Calculated properties

Task: estimate the HSE06+BSE result for Zn2SiO4 [I-42m] (+1% uniaxial strain along [001], other dimensions held).
Answer: refractive index at 589 nm including excitonic effects 1.825
When unstrained Zn2SiO4 (willemite) is measured, the refractive index is 1.691 (natural mineral).

Q: What does HSE06+BSE give for Ba4H4At3Cl [I4mm]?
A: The refractive index at 589 nm including excitonic effects is 2.277.

Task: estimate the G0W0+BSE result for Na2SrSiO4 [I-42m].
Answer: refractive index at 589 nm including excitonic effects 1.737

Task: estimate the HSE06+BSE result for BN [F-43m].
Answer: refractive index at 589 nm including excitonic effects 2.106
In the lab, it shows a refractive index of 2.1 (zinc blende, 300 K, infrared).